First-principles data

At the r²SCAN+rVV10 level, an adsorbed aluminum cluster of 4 atoms on single-layer MoTe₂ (minimum-energy surface-parallel geometry) shows a r_min(Al-Al) within the cluster of 2.59 angstrom, a distance to the nearest surface Te atom of 2.80 angstrom, a total Bader charge of the cluster of 0.81 e, a total Hirshfeld spin moment of the cluster of 0.0 Bohr magnetons and a cluster–support adhesion energy, E_adh (gas-phase cluster fixed in the adsorbed geometry as reference, positive for binding) of 2.23 eV. At the transition-state theory on PBEsol level, a single Zn adatom at a close-packed step on the Rh(100) surface (remark: the same calculation in r2SCAN+rVV10 missed its lab check on barriers) shows a k_terrace per path for hopping (T = 25 °C) of 22 s⁻¹, a k_terrace per path for hopping (T = 100 °C) of 4100 s⁻¹, a k_terrace per path for hopping (T = 250 °C) of 1.6e+06 s⁻¹ and a k_terrace per path for hopping (T = 400 °C) of 4.2e+07 s⁻¹. According to DFT (r2SCAN), an O atom (bonded to 3 Ga; 2.02 Å from the defect) at interstitial H (charge +1; as a hydroxyl; nearest metals Ga at 2.4 Å, Ga at 2.5 Å, Ga at 2.7 Å, Ga at 2.7 Å and In at 3.5 Å) in amorphous In-Ga oxide (In:Ga = 1:5) (remark: such values missed their lab check; a learned potential made the glass; includes a lasting rearrangement of the glass) has a ¹⁷O NMR quadrupolar coupling parameter C_Q of 4.79 MHz and an asymmetry parameter η of the electric field gradient tensor of 0.25. According to hybrid DFT (HSE06), a vacancy on the Al sublattice next to Ga on the Al site in wurtzite aluminum nitride (P6₃mc, No. 186) (charge -2, spin 1/2, about Cs symmetry, nucleus: N with 3 Al at 1.79 to 1.80 Å, 3.49 Å from the atom with the most spin) (remark: rough, as it's sensitive to the k-mesh) has a ¹⁴N principal hyperfine coupling constant (smallest in magnitude) of -0.04 MHz, an intermediate-magnitude principal value of the ¹⁴N hyperfine tensor of -0.05 MHz, a ¹⁴N hyperfine A-tensor eigenvalue with the largest absolute value of 3.49 MHz and a part of the ¹⁴N hyperfine constant a_iso due to core-electron spin polarization of -1.07 MHz.